Relaxed structures from a DFT study of the reaction O-SnMe3* + H2O → O-SnMe2(OH)* + CH4 (co-reactant's ligand exchange; following O-H* + SnMe4 → O-SnMe3* + CH4; the grafted Sn is bonded to one O of the surface) on hydroxylated wurtzite ZnO(0001), with 5.6 bridging OH per nm²

They can include metastable forms and reference structures, such as a clean host or a free molecule. Learned potentials proposed many of the starting structures, and made any amorphous part.

A slab (C3H20O54SnZn48), relaxed in r2SCAN+rVV10 with the first 54 atoms held:
126
Lattice="11.174 0 0 -5.587 9.677 0 0 0 27.5" pbc="T T F"
H 0.863 1.576 6
H 6.45 1.576 6
H 0.863 4.802 6
H 6.45 4.801 6
H 0.863 8.027 6
H 6.45 8.027 6
O 0.86 1.577 6.964
O 6.447 1.577 6.964
O 3.672 3.197 6.997
O 9.259 3.197 6.997
O 0.86 4.803 6.964
O 6.447 4.803 6.964
O -1.915 6.423 6.997
O 3.672 6.423 6.997
O 0.86 8.028 6.964
O 6.447 8.029 6.964
O -1.915 9.648 6.997
O 3.672 9.649 6.997
Zn 4.475 1.585 7.592
Zn 10.062 1.585 7.592
Zn 1.898 3.19 7.625
Zn 7.486 3.19 7.625
Zn -1.112 4.81 7.592
Zn 4.475 4.81 7.592
Zn -3.689 6.416 7.625
Zn 1.899 6.416 7.625
Zn -1.112 8.036 7.592
Zn 4.475 8.036 7.592
Zn -3.689 9.642 7.625
Zn 1.898 9.642 7.625
O 4.606 1.587 9.586
O 10.193 1.587 9.586
O 1.751 3.179 9.559
O 7.339 3.179 9.559
O -0.981 4.812 9.586
O 4.606 4.812 9.586
O 1.752 6.405 9.559
O 7.339 6.405 9.559
O -0.981 8.038 9.586
O 4.606 8.038 9.586
O -3.836 9.63 9.559
O 1.751 9.63 9.559
Zn 3.638 3.2 10.166
Zn 9.225 3.2 10.166
Zn -1.949 6.425 10.166
Zn 3.638 6.425 10.166
Zn -1.949 9.651 10.166
Zn 3.638 9.651 10.166
Zn 0.864 1.565 10.272
Zn 6.451 1.565 10.272
Zn 0.864 4.791 10.272
Zn 6.451 4.79 10.272
Zn 0.864 8.016 10.272
Zn 6.451 8.016 10.272
O 3.576 3.193 12.13
O 9.165 3.185 12.124
O -2.003 6.413 12.131
O 3.587 6.415 12.125
O -2.008 9.645 12.127
O 3.577 9.637 12.124
O 0.889 1.582 12.232
O 6.47 1.574 12.231
O 0.888 4.806 12.232
O 6.475 4.8 12.23
O 0.885 8.03 12.227
O 6.479 8.029 12.23
Zn 4.553 1.582 12.68
Zn 10.142 1.573 12.669
Zn -1.031 4.795 12.672
Zn 4.559 4.802 12.679
Zn -1.032 8.033 12.671
Zn 4.56 8.03 12.672
Zn 1.786 6.423 12.948
Zn 1.778 3.194 12.967
Zn 7.365 3.186 12.959
Zn 7.366 6.413 12.96
Zn -3.808 9.644 12.961
Zn 1.778 9.64 12.962
O 10.117 1.548 14.59
O 4.52 1.581 14.606
O -1.052 4.761 14.601
O 4.538 4.796 14.605
O -1.059 8.031 14.597
O 4.546 8.019 14.595
O 1.781 3.217 14.987
O 7.381 3.181 14.965
O 1.813 6.44 14.954
O 7.394 6.414 14.969
O 1.792 9.638 14.968
O -3.796 9.656 14.972
Zn 3.707 3.193 15.319
Zn 9.295 3.153 15.313
Zn -1.851 6.398 15.273
Zn 3.727 6.412 15.306
Zn -1.879 9.641 15.311
Zn 3.709 9.62 15.309
Zn 0.684 4.846 15.538
Zn 0.66 1.587 15.569
Zn 6.254 1.572 15.568
Zn 6.268 4.795 15.575
Zn 0.665 8.021 15.577
Zn 6.269 8.031 15.564
O -0.371 3.118 16.732
O 5.277 3.183 16.7
O -0.297 6.378 16.695
O 5.283 6.409 16.701
O -0.315 9.631 16.692
O 5.262 9.614 16.706
H -0.539 2.885 17.65
H -0.449 9.627 17.643
H 5.165 3.185 17.654
H 5.142 6.385 17.651
H 5.123 9.553 17.655
H 8.407 4.174 17.832
H 7.673 5.791 17.846
C -2.834 5.113 18.385
Sn -0.892 6.037 18.547
H 1.037 4.151 18.825
H -1.858 8.546 19.022
H 7.911 4.914 19.369
C 0.622 4.868 19.534
C -1.109 7.944 19.537
H -0.155 8.473 19.538
H 1.417 5.527 19.882
H 0.212 4.333 20.391
H -1.426 7.802 20.571

A slab (C3H20O54SnZn48), relaxed in r2SCAN+rVV10 with the first 54 atoms held:
126
Lattice="11.174 0 0 -5.587 9.677 0 0 0 27.5" pbc="T T F"
H 0.863 1.576 6
H 6.45 1.576 6
H 0.863 4.802 6
H 6.45 4.801 6
H 0.863 8.027 6
H 6.45 8.027 6
O 0.86 1.577 6.964
O 6.447 1.577 6.964
O 3.672 3.197 6.997
O 9.259 3.197 6.997
O 0.86 4.803 6.964
O 6.447 4.803 6.964
O -1.915 6.423 6.997
O 3.672 6.423 6.997
O 0.86 8.028 6.964
O 6.447 8.029 6.964
O -1.915 9.648 6.997
O 3.672 9.649 6.997
Zn 4.475 1.585 7.592
Zn 10.062 1.585 7.592
Zn 1.898 3.19 7.625
Zn 7.486 3.19 7.625
Zn -1.112 4.81 7.592
Zn 4.475 4.81 7.592
Zn -3.689 6.416 7.625
Zn 1.899 6.416 7.625
Zn -1.112 8.036 7.592
Zn 4.475 8.036 7.592
Zn -3.689 9.642 7.625
Zn 1.898 9.642 7.625
O 4.606 1.587 9.586
O 10.193 1.587 9.586
O 1.751 3.179 9.559
O 7.339 3.179 9.559
O -0.981 4.812 9.586
O 4.606 4.812 9.586
O 1.752 6.405 9.559
O 7.339 6.405 9.559
O -0.981 8.038 9.586
O 4.606 8.038 9.586
O -3.836 9.63 9.559
O 1.751 9.63 9.559
Zn 3.638 3.2 10.166
Zn 9.225 3.2 10.166
Zn -1.949 6.425 10.166
Zn 3.638 6.425 10.166
Zn -1.949 9.651 10.166
Zn 3.638 9.651 10.166
Zn 0.864 1.565 10.272
Zn 6.451 1.565 10.272
Zn 0.864 4.791 10.272
Zn 6.451 4.79 10.272
Zn 0.864 8.016 10.272
Zn 6.451 8.016 10.272
O 3.577 3.194 12.129
O 9.165 3.185 12.123
O -2.004 6.415 12.13
O 3.586 6.416 12.126
O -2.008 9.646 12.127
O 3.578 9.638 12.125
O 0.889 1.581 12.232
O 6.47 1.574 12.231
O 0.888 4.805 12.231
O 6.474 4.8 12.231
O 0.886 8.03 12.228
O 6.477 8.029 12.23
Zn 4.554 1.582 12.68
Zn 10.143 1.574 12.671
Zn -1.032 4.796 12.668
Zn 4.558 4.803 12.68
Zn -1.031 8.034 12.671
Zn 4.559 8.03 12.674
Zn 1.779 3.194 12.965
Zn 7.366 3.186 12.959
Zn 1.785 6.422 12.95
Zn 7.365 6.414 12.96
Zn -3.808 9.643 12.959
Zn 1.778 9.64 12.963
O 4.523 1.58 14.606
O 10.118 1.554 14.593
O -1.054 4.764 14.596
O 4.536 4.798 14.606
O -1.057 8.031 14.597
O 4.542 8.021 14.598
O 1.786 3.213 14.982
O 7.382 3.182 14.964
O 1.808 6.436 14.958
O 7.391 6.415 14.97
O 1.793 9.638 14.969
O -3.794 9.653 14.97
Zn 3.708 3.192 15.319
Zn 9.295 3.159 15.312
Zn -1.852 6.399 15.273
Zn 3.722 6.413 15.311
Zn -1.878 9.641 15.311
Zn 3.71 9.625 15.309
Zn 0.678 4.839 15.542
Zn 0.665 1.587 15.564
Zn 6.256 1.572 15.568
Zn 6.266 4.795 15.574
Zn 0.664 8.02 15.578
Zn 6.267 8.031 15.564
O -0.354 3.142 16.722
O 5.281 3.184 16.698
O -0.308 6.378 16.699
O 5.275 6.412 16.703
O -0.315 9.629 16.693
O 5.269 9.622 16.704
H -0.452 9.618 17.644
H -0.486 2.944 17.654
H 5.181 3.181 17.653
H 5.138 6.388 17.654
H 5.13 9.58 17.654
H 7.676 5.773 17.759
H 8.364 4.14 17.886
C -2.869 5.118 18.368
Sn -0.912 6.01 18.541
H 1.238 4.381 18.749
H -1.853 8.52 19.053
H 7.837 5.004 19.348
C 0.567 4.779 19.51
H -0.143 8.431 19.545
C -1.101 7.908 19.553
H 0.102 3.948 20.041
H 1.144 5.369 20.223
H -1.405 7.761 20.59

A slab (C3H20O54SnZn48), relaxed in r2SCAN+rVV10 with the first 54 atoms held:
126
Lattice="11.174 0 0 -5.587 9.677 0 0 0 27.5" pbc="T T F"
H 0.863 1.576 6
H 6.45 1.576 6
H 0.863 4.802 6
H 6.45 4.802 6
H 0.863 8.027 6
H 6.45 8.027 6
O 0.86 1.577 6.964
O 6.447 1.577 6.964
O 3.672 3.197 6.997
O 9.259 3.197 6.997
O 0.86 4.803 6.964
O 6.447 4.803 6.964
O -1.915 6.423 6.997
O 3.672 6.423 6.997
O 0.86 8.028 6.964
O 6.447 8.029 6.964
O -1.915 9.648 6.997
O 3.672 9.648 6.997
Zn 4.475 1.585 7.592
Zn 10.062 1.585 7.592
Zn 1.898 3.19 7.626
Zn 7.486 3.19 7.626
Zn -1.112 4.81 7.592
Zn 4.475 4.81 7.592
Zn -3.688 6.416 7.626
Zn 1.898 6.416 7.626
Zn -1.112 8.036 7.592
Zn 4.475 8.036 7.592
Zn -3.688 9.642 7.626
Zn 1.898 9.642 7.626
O 4.606 1.587 9.586
O 10.193 1.587 9.586
O 1.752 3.179 9.559
O 7.339 3.179 9.559
O -0.981 4.812 9.586
O 4.606 4.812 9.586
O 1.752 6.405 9.559
O 7.339 6.405 9.559
O -0.981 8.038 9.586
O 4.606 8.038 9.586
O -3.836 9.63 9.559
O 1.752 9.63 9.559
Zn 3.638 3.2 10.166
Zn 9.225 3.2 10.166
Zn -1.949 6.425 10.166
Zn 3.638 6.425 10.166
Zn -1.949 9.651 10.166
Zn 3.638 9.651 10.166
Zn 0.864 1.565 10.272
Zn 6.451 1.565 10.272
Zn 0.864 4.791 10.272
Zn 6.451 4.79 10.272
Zn 0.864 8.016 10.272
Zn 6.451 8.016 10.272
O 3.578 3.201 12.124
O 9.166 3.191 12.127
O -2.002 6.425 12.131
O 3.59 6.422 12.123
O 3.575 9.643 12.129
O -2.009 9.652 12.124
O 0.883 1.575 12.231
O 6.476 1.568 12.232
O 0.884 4.795 12.226
O 6.481 4.797 12.23
O 0.887 8.02 12.233
O 6.477 8.026 12.231
Zn 4.556 1.588 12.669
Zn 10.14 1.579 12.679
Zn -1.032 4.804 12.67
Zn 4.562 4.807 12.671
Zn -1.032 8.044 12.673
Zn 4.56 8.037 12.679
Zn 1.789 6.402 12.941
Zn 1.779 3.185 12.961
Zn 7.365 3.182 12.962
Zn 7.367 6.413 12.961
Zn -3.808 9.641 12.961
Zn 1.777 9.633 12.967
O 4.529 1.614 14.589
O 10.106 1.576 14.605
O -1.06 4.805 14.597
O 4.549 4.818 14.594
O 4.54 8.043 14.605
O -1.052 8.078 14.603
O 1.82 6.385 14.944
O 1.791 3.192 14.967
O 7.378 3.171 14.973
O 7.394 6.415 14.971
O -3.793 9.649 14.967
O 1.778 9.609 14.989
Zn 3.708 0.009 15.319
Zn 3.708 3.219 15.305
Zn 9.295 3.194 15.311
Zn -1.851 6.439 15.276
Zn 3.731 6.425 15.306
Zn 3.704 9.643 15.321
Zn 0.691 7.976 15.52
Zn 0.665 1.582 15.569
Zn 6.243 1.568 15.573
Zn 0.666 4.809 15.572
Zn 6.271 4.8 15.565
Zn 6.268 8.037 15.578
O 5.205 0.059 16.742
O -0.316 3.204 16.691
O 5.261 3.231 16.704
O 5.281 6.436 16.704
O -0.287 6.459 16.686
O 5.274 9.656 16.702
H 5.025 0.32 17.65
H -0.449 3.212 17.642
H 5.127 3.305 17.653
H 5.135 6.477 17.652
H 5.169 9.669 17.657
H -3.451 7.073 17.915
H -2.712 8.686 17.879
C -2.77 7.751 18.438
Sn -0.83 6.815 18.551
H 1.125 8.678 18.751
H -1.801 4.313 19.039
H -3.176 7.954 19.431
H -0.088 4.373 19.524
C -1.038 4.908 19.543
C 0.743 7.958 19.474
H 1.548 7.283 19.765
H 0.391 8.486 20.36
H -1.337 5.046 20.583

A slab (C3H20O54SnZn48), relaxed in r2SCAN+rVV10 with the first 54 atoms held:
126
Lattice="11.174 0 0 -5.587 9.677 0 0 0 27.5" pbc="T T F"
H 0.863 1.576 6
H 6.45 1.576 6
H 0.863 4.802 6
H 6.45 4.801 6
H 0.863 8.027 6
H 6.45 8.027 6
O 0.86 1.577 6.964
O 6.447 1.577 6.964
O 3.672 3.197 6.997
O 9.259 3.197 6.997
O 0.86 4.803 6.964
O 6.447 4.803 6.964
O -1.915 6.423 6.997
O 3.672 6.423 6.997
O 0.86 8.028 6.964
O 6.447 8.029 6.964
O -1.915 9.648 6.997
O 3.672 9.649 6.997
Zn 4.475 1.585 7.592
Zn 10.062 1.585 7.592
Zn 1.898 3.19 7.625
Zn 7.486 3.19 7.625
Zn -1.112 4.81 7.592
Zn 4.475 4.81 7.592
Zn -3.689 6.416 7.625
Zn 1.899 6.416 7.625
Zn -1.112 8.036 7.592
Zn 4.475 8.036 7.592
Zn -3.689 9.642 7.625
Zn 1.898 9.642 7.625
O 4.606 1.587 9.586
O 10.193 1.587 9.586
O 1.751 3.179 9.559
O 7.339 3.179 9.559
O -0.981 4.812 9.586
O 4.606 4.812 9.586
O 1.752 6.405 9.559
O 7.339 6.405 9.559
O -0.981 8.038 9.586
O 4.606 8.038 9.586
O -3.836 9.63 9.559
O 1.751 9.63 9.559
Zn 3.638 3.2 10.166
Zn 9.225 3.2 10.166
Zn -1.949 6.425 10.166
Zn 3.638 6.425 10.166
Zn -1.949 9.651 10.166
Zn 3.638 9.651 10.166
Zn 0.864 1.565 10.272
Zn 6.451 1.565 10.272
Zn 0.864 4.791 10.272
Zn 6.451 4.79 10.272
Zn 0.864 8.016 10.272
Zn 6.451 8.016 10.272
O 3.578 3.2 12.125
O 9.166 3.191 12.127
O -2.004 6.423 12.131
O 3.588 6.422 12.124
O 3.577 9.644 12.129
O -2.01 9.652 12.125
O 0.883 1.575 12.231
O 6.474 1.568 12.232
O 0.885 4.796 12.227
O 6.479 4.797 12.23
O 0.886 8.021 12.232
O 6.476 8.026 12.231
Zn 4.554 1.587 12.671
Zn 10.141 1.579 12.68
Zn -1.032 4.804 12.671
Zn 4.56 4.807 12.673
Zn -1.033 8.043 12.671
Zn 4.56 8.036 12.679
Zn 1.787 6.404 12.945
Zn 1.779 3.186 12.962
Zn 7.365 3.182 12.96
Zn 7.366 6.412 12.962
Zn -3.81 9.64 12.962
Zn 1.778 9.632 12.963
O 4.529 1.61 14.592
O 10.108 1.577 14.606
O -1.059 4.805 14.598
O 4.547 4.817 14.597
O 4.539 8.041 14.604
O -1.056 8.076 14.599
O 1.815 6.39 14.949
O 1.793 3.193 14.968
O 7.379 3.172 14.972
O 7.392 6.414 14.972
O -3.796 9.648 14.97
O 1.782 9.612 14.983
Zn 3.705 0.005 15.316
Zn 3.709 3.216 15.31
Zn 9.296 3.195 15.31
Zn -1.852 6.438 15.275
Zn 3.727 6.424 15.306
Zn 3.706 9.642 15.319
Zn 0.684 7.987 15.529
Zn 0.666 1.584 15.57
Zn 6.248 1.566 15.565
Zn 0.665 4.811 15.575
Zn 6.269 4.799 15.566
Zn 6.265 8.036 15.579
O 5.219 0.037 16.729
O -0.315 3.207 16.693
O 5.264 3.224 16.706
O 5.278 6.434 16.704
O -0.292 6.464 16.69
O 5.268 9.653 16.704
H -0.447 3.217 17.644
H 5.073 0.269 17.651
H 5.13 3.29 17.655
H 5.134 6.473 17.653
H 5.153 9.653 17.658
H -3.473 7.046 17.867
H -2.767 8.675 17.859
C -2.813 7.731 18.406
Sn -0.852 6.844 18.545
H 1.27 8.519 18.678
H -1.773 4.336 19.094
H -3.237 7.915 19.395
H -0.047 4.428 19.526
C 0.66 8.073 19.465
C -1.005 4.949 19.568
H 1.294 7.468 20.114
H 0.213 8.871 20.058
H -1.273 5.096 20.615

A slab (C3H22O55SnZn48), relaxed in r2SCAN+rVV10 with the first 54 atoms held:
129
Lattice="11.174 0 0 -5.587 9.677 0 0 0 27.5" pbc="T T F"
H 0.863 1.576 6
H 6.45 1.576 6
H 0.863 4.802 6
H 6.45 4.801 6
H 0.863 8.027 6
H 6.45 8.027 6
O 0.86 1.577 6.964
O 6.447 1.577 6.964
O 3.672 3.197 6.997
O 9.259 3.197 6.997
O 0.86 4.803 6.964
O 6.447 4.803 6.964
O -1.915 6.423 6.997
O 3.672 6.423 6.997
O 0.86 8.028 6.964
O 6.447 8.029 6.964
O -1.915 9.648 6.997
O 3.672 9.649 6.997
Zn 4.475 1.585 7.592
Zn 10.062 1.585 7.592
Zn 1.898 3.19 7.625
Zn 7.486 3.19 7.625
Zn -1.112 4.81 7.592
Zn 4.475 4.81 7.592
Zn -3.689 6.416 7.625
Zn 1.899 6.416 7.625
Zn -1.112 8.036 7.592
Zn 4.475 8.036 7.592
Zn -3.689 9.642 7.625
Zn 1.898 9.642 7.625
O 4.606 1.587 9.586
O 10.193 1.587 9.586
O 1.751 3.179 9.559
O 7.339 3.179 9.559
O -0.981 4.812 9.586
O 4.606 4.812 9.586
O 1.752 6.405 9.559
O 7.339 6.405 9.559
O -0.981 8.038 9.586
O 4.606 8.038 9.586
O -3.836 9.63 9.559
O 1.751 9.63 9.559
Zn 3.638 3.2 10.166
Zn 9.225 3.2 10.166
Zn -1.949 6.425 10.166
Zn 3.638 6.425 10.166
Zn -1.949 9.651 10.166
Zn 3.638 9.651 10.166
Zn 0.864 1.565 10.272
Zn 6.451 1.565 10.272
Zn 0.864 4.791 10.272
Zn 6.451 4.79 10.272
Zn 0.864 8.016 10.272
Zn 6.451 8.016 10.272
O 3.596 3.227 12.143
O 9.165 3.192 12.118
O -1.998 6.421 12.12
O 3.605 6.394 12.143
O -2.021 9.644 12.121
O 3.571 9.649 12.12
O 6.458 1.55 12.223
O 0.895 1.587 12.228
O 0.883 4.799 12.229
O 0.897 8.009 12.227
O 6.464 8.045 12.222
O 6.472 4.796 12.258
Zn 4.538 1.584 12.662
Zn 10.15 1.579 12.657
Zn -1.031 4.801 12.672
Zn -1.023 8.041 12.653
Zn 4.545 8.036 12.669
Zn 4.566 4.807 12.793
Zn 7.367 3.148 12.923
Zn 7.373 6.444 12.916
Zn 1.789 3.196 12.97
Zn 1.796 6.401 12.96
Zn -3.818 9.649 12.965
Zn 1.776 9.624 12.961
O 4.493 1.57 14.578
O 10.116 1.595 14.573
O -1.099 4.796 14.594
O -1.052 8.053 14.573
O 4.517 8.073 14.584
O 4.63 4.814 14.768
O 7.366 3.081 14.945
O 7.393 6.502 14.93
O 1.798 3.208 14.97
O 1.827 6.388 14.96
O 1.774 9.612 14.966
O -3.823 9.652 14.981
Zn 9.275 0.004 15.305
Zn 9.29 3.177 15.318
Zn -1.851 6.44 15.289
Zn -1.904 9.634 15.291
Zn 3.71 3.182 15.382
Zn 6.511 4.801 15.37
Zn 3.736 6.459 15.381
Zn 0.675 7.977 15.546
Zn 6.199 1.509 15.561
Zn 0.656 1.605 15.568
Zn 0.646 4.815 15.58
Zn 6.227 8.07 15.567
O 10.779 0.092 16.73
O -0.331 3.215 16.689
O -0.314 6.414 16.684
O -0.35 9.569 16.704
O 4.963 2.806 16.942
O 5.03 6.852 16.924
O 6.502 4.801 17.418
H 5.887 4.009 17.477
H 5.903 5.601 17.483
H 4.721 7.549 17.511
H 4.596 2.193 17.584
H -0.475 3.261 17.637
H 10.65 0.302 17.659
H -0.394 9.637 17.661
H -2.687 8.65 17.894
H -3.467 7.05 18.008
C -2.753 7.73 18.478
Sn -0.837 6.752 18.564
H 1.427 8.24 18.608
H -1.827 4.284 19.095
C 0.758 7.933 19.414
H -0.083 4.306 19.509
H -3.116 7.969 19.479
C -1.024 4.855 19.563
H 0.38 8.825 19.915
H 1.323 7.343 20.136
H -1.275 5.006 20.614

A slab (C3H22O55SnZn48), relaxed in r2SCAN+rVV10 with the first 54 atoms held:
129
Lattice="11.174 0 0 -5.587 9.677 0 0 0 27.5" pbc="T T F"
H 0.863 1.576 6
H 6.45 1.576 6
H 0.863 4.802 6
H 6.45 4.801 6
H 0.863 8.027 6
H 6.45 8.027 6
O 0.86 1.577 6.964
O 6.447 1.577 6.964
O 3.672 3.197 6.997
O 9.259 3.197 6.997
O 0.86 4.803 6.964
O 6.447 4.803 6.964
O -1.915 6.423 6.997
O 3.672 6.423 6.997
O 0.86 8.028 6.964
O 6.447 8.029 6.964
O -1.915 9.648 6.997
O 3.672 9.649 6.997
Zn 4.475 1.585 7.592
Zn 10.062 1.585 7.592
Zn 1.898 3.19 7.625
Zn 7.486 3.19 7.625
Zn -1.112 4.81 7.592
Zn 4.475 4.81 7.592
Zn -3.689 6.416 7.625
Zn 1.899 6.416 7.625
Zn -1.112 8.036 7.592
Zn 4.475 8.036 7.592
Zn -3.689 9.642 7.625
Zn 1.898 9.642 7.625
O 4.606 1.587 9.586
O 10.193 1.587 9.586
O 1.751 3.179 9.559
O 7.339 3.179 9.559
O -0.981 4.812 9.586
O 4.606 4.812 9.586
O 1.752 6.405 9.559
O 7.339 6.405 9.559
O -0.981 8.038 9.586
O 4.606 8.038 9.586
O -3.836 9.63 9.559
O 1.751 9.63 9.559
Zn 3.638 3.2 10.166
Zn 9.225 3.2 10.166
Zn -1.949 6.425 10.166
Zn 3.638 6.425 10.166
Zn -1.949 9.651 10.166
Zn 3.638 9.651 10.166
Zn 0.864 1.565 10.272
Zn 6.451 1.565 10.272
Zn 0.864 4.791 10.272
Zn 6.451 4.79 10.272
Zn 0.864 8.016 10.272
Zn 6.451 8.016 10.272
O 3.597 3.168 12.126
O 9.21 3.173 12.134
O 3.598 6.388 12.114
O -2.003 6.451 12.128
O -2.011 9.651 12.109
O 0.855 1.599 12.239
O 0.879 4.798 12.211
O 6.495 4.816 12.222
O 0.89 8.031 12.247
O 6.445 7.997 12.209
O 3.58 9.664 12.161
O 6.478 1.58 12.254
Zn 4.551 1.558 12.717
Zn -1.037 4.824 12.668
Zn 4.578 4.781 12.672
Zn 4.538 8.02 12.675
Zn -1.039 8.058 12.704
Zn 10.14 1.577 12.809
Zn 1.795 3.21 12.936
Zn 7.407 3.217 12.917
Zn 1.798 6.389 12.909
Zn -3.831 9.624 12.867
Zn 7.377 6.426 12.978
Zn 1.778 9.639 12.977
O 4.585 4.698 14.588
O -1.08 4.892 14.572
O 4.459 7.955 14.589
O -1.05 8.159 14.632
O 4.547 1.485 14.651
O 10.135 1.559 14.787
O -3.925 9.59 14.816
O 1.829 3.25 14.94
O 7.458 3.259 14.914
O 1.836 6.345 14.898
O 7.387 6.464 14.986
O 1.733 9.638 15.076
Zn 3.733 6.297 15.305
Zn -1.85 6.509 15.34
Zn 0.843 1.612 15.4
Zn 6.346 1.698 15.389
Zn 3.743 3.122 15.351
Zn -1.814 3.274 15.411
Zn 0.732 7.916 15.428
Zn -2.033 9.636 15.416
Zn 3.706 9.572 15.41
Zn 6.213 8.028 15.521
Zn 6.304 4.819 15.572
Zn 0.635 4.855 15.588
O 5.368 3.042 16.686
O 5.204 6.212 16.734
O -0.254 6.636 16.662
O -0.537 3.745 16.876
O 4.995 9.145 16.923
O 3.245 0.189 17.295
O 1.032 1.403 17.422
H -0.101 3.025 17.353
H 0.394 0.639 17.496
H 1.962 0.97 17.505
H 4.701 8.431 17.498
H 5.27 2.93 17.636
H 5.06 5.948 17.648
H 4.009 0.351 17.851
H -3.259 6.365 18.09
H 8.45 4.659 18.158
H 1.704 4.894 18.559
C -2.657 5.635 18.637
Sn -0.608 6.281 18.591
H 0.273 8.833 18.89
C 0.939 4.984 19.333
H 0.549 3.99 19.541
C -0.375 8.22 19.521
H -1.344 8.709 19.618
H -3.037 5.568 19.657
H 1.39 5.401 20.234
H 0.085 8.134 20.506

A slab (C3H22O55SnZn48), relaxed in r2SCAN+rVV10 with the first 54 atoms held:
129
Lattice="11.174 0 0 -5.587 9.677 0 0 0 27.5" pbc="T T F"
H 0.863 1.576 6
H 6.45 1.576 6
H 0.863 4.802 6
H 6.45 4.801 6
H 0.863 8.027 6
H 6.45 8.027 6
O 0.86 1.577 6.964
O 6.447 1.577 6.964
O 3.672 3.197 6.997
O 9.259 3.197 6.997
O 0.86 4.803 6.964
O 6.447 4.803 6.964
O -1.915 6.423 6.997
O 3.672 6.423 6.997
O 0.86 8.028 6.964
O 6.447 8.029 6.964
O -1.915 9.648 6.997
O 3.672 9.649 6.997
Zn 4.475 1.585 7.592
Zn 10.062 1.585 7.592
Zn 1.898 3.19 7.625
Zn 7.486 3.19 7.625
Zn -1.112 4.81 7.592
Zn 4.475 4.81 7.592
Zn -3.689 6.416 7.625
Zn 1.899 6.416 7.625
Zn -1.112 8.036 7.592
Zn 4.475 8.036 7.592
Zn -3.689 9.642 7.625
Zn 1.898 9.642 7.625
O 4.606 1.587 9.586
O 10.193 1.587 9.586
O 1.751 3.179 9.559
O 7.339 3.179 9.559
O -0.981 4.812 9.586
O 4.606 4.812 9.586
O 1.752 6.405 9.559
O 7.339 6.405 9.559
O -0.981 8.038 9.586
O 4.606 8.038 9.586
O -3.836 9.63 9.559
O 1.751 9.63 9.559
Zn 3.638 3.2 10.166
Zn 9.225 3.2 10.166
Zn -1.949 6.425 10.166
Zn 3.638 6.425 10.166
Zn -1.949 9.651 10.166
Zn 3.638 9.651 10.166
Zn 0.864 1.565 10.272
Zn 6.451 1.565 10.272
Zn 0.864 4.791 10.272
Zn 6.451 4.79 10.272
Zn 0.864 8.016 10.272
Zn 6.451 8.016 10.272
O 3.601 3.218 12.145
O 9.189 3.189 12.115
O -2.01 6.41 12.115
O 3.603 6.385 12.149
O -2.025 9.639 12.103
O 3.561 9.647 12.132
O 0.895 1.597 12.229
O 6.465 1.556 12.23
O 0.893 4.794 12.228
O 0.902 8.016 12.225
O 6.453 8.049 12.225
O 6.462 4.812 12.258
Zn -1.028 8.038 12.629
Zn 4.533 1.57 12.659
Zn 10.155 1.57 12.671
Zn -1.019 4.808 12.671
Zn 4.536 8.03 12.675
Zn 4.557 4.796 12.808
Zn 7.385 3.172 12.879
Zn 7.37 6.457 12.925
Zn 1.799 3.197 12.992
Zn 1.787 6.4 12.962
Zn 1.765 9.623 12.978
Zn -3.81 9.657 12.955
O -1.071 8.034 14.527
O 4.501 1.495 14.565
O 10.114 1.569 14.593
O -1.075 4.806 14.591
O 4.48 8.046 14.598
O 4.617 4.773 14.797
O 7.421 3.146 14.894
O -3.83 9.662 14.945
O 1.835 3.203 14.991
O 1.803 6.394 14.957
O 7.368 6.513 14.952
O 1.731 9.632 15.028
Zn 9.333 3.185 15.307
Zn -1.854 6.441 15.283
Zn 3.672 9.665 15.325
Zn 6.257 1.594 15.448
Zn 3.752 3.092 15.429
Zn 6.489 4.795 15.358
Zn 3.698 6.421 15.369
Zn -1.923 9.586 15.354
Zn 6.207 8.109 15.541
Zn 0.678 1.609 15.569
Zn 0.654 4.831 15.608
Zn 0.611 7.986 15.564
O 10.817 0.039 16.706
O -0.307 3.225 16.685
O -0.343 6.46 16.682
O 5.089 2.483 16.863
O -0.719 9.232 16.909
O 4.954 6.776 16.951
H 5.025 0.395 17.365
H 5.497 3.169 17.406
O 6.484 4.929 17.447
H 5.818 5.753 17.415
H -3.323 7.653 17.498
H -0.431 3.296 17.636
H 4.643 7.403 17.609
H 10.748 0.112 17.661
H 7.309 5.254 17.823
Sn -0.86 7.125 18.494
C -2.905 7.822 18.496
H 1.505 8.396 18.682
H -2.935 8.893 18.69
H -1.685 4.547 19.052
H -3.519 7.294 19.229
C 0.711 8.26 19.419
H 0.032 4.716 19.476
C -0.945 5.201 19.523
H 0.346 9.243 19.713
H 1.111 7.741 20.29
H -1.219 5.319 20.573
